First-principles data

formula; symmetry; system; theory; ¹⁷O isotropic hyperfine coupling constant [MHz]; ¹⁷O anisotropic HFCC A_aniso (A∥ = A_iso + 2A_aniso) [MHz]; C_Q(¹⁷O) [MHz]; EFG asymmetry parameter η; integrated spin magnetization in the atom's Voronoi volume [electrons]; s-orbital spin population in the atom's PAW sphere [electrons]
beta-Ga2O3; C2/m; Fe on Ga's site next to Zn on Ga's site, charge -1, spin 5/2, on the Ga site with 4 O at a mean 1.84 Å and the Ga site with 6 O at a mean 2.00 Å, about C1 symmetry, nucleus: O with 2 Ga at 1.84 to 1.94 Å and 1 Fe at 1.97 Å, 1.97 Å from the atom with the most spin; HSE; -12.9; -2.51; 4.35; 0.68; 0.129; 0.008